Crystal & Space group & Theory & Static εr \\
\hline
cubic AcAlO3 & Pm-3m & r²SCAN & 23 \\
monoclinic Na3Li(CO3)2 & C2/m & r²SCAN & 10 \\
rhombohedral GaO(OH) & R3m & r²SCAN & 9 \\